DFT-PBEsol gives a slab cut parallel to the (001) plane of CrAl2 (thickness ≈ 12 Å, In substituted for the outermost Al) a net moment of 0.79 μB per atom.
DFT-r2SCAN predicts that a germanium dopant on an arsenic site in Zn3AsCl3 (Pm, #6) (1 in every 4 substituted) (remark: doubtful) has a computed widest gap near the Fermi level of 0.416 eV.